Task: estimate the optB88-vdW result for the Li_Au defect (site 4 of 5) in tetragonal Au12 In1 Mg3 (P4/mmm) (1 in every 24 substituted) (remark: doubtful: it includes the strain energy of another functional's geometry).
Answer: substitution energy -0.64 eV

Task: estimate the r2SCAN-L result for the Ti_Zr defect in orthorhombic Ir3 Pt1 Si4 Zr2 (C222) (1 in every 6 substituted) (remark: doubtful: it includes the strain energy of another functional's geometry).
Answer: substitution energy 1.16 eV

Q: What does PET-OMat-S (machine-learned potential) give for the Hf_Y defect (site 3 of 4) in orthorhombic Cu1 Sn8 Y4 (Pmm2) (1 in every 8 substituted)?
A: The substitution energy is 1.32 eV.

Q: What does r2SCAN meta-GGA give for the Bi_Te defect (next to 3 Pb and 3 Sn) in triclinic Hg1 Pb3 Sn2 Te6 (P-1) (1 in every 18 substituted) (remark: doubtful: it includes the strain energy of another functional's geometry)?
A: The substitution energy is 1.24 eV.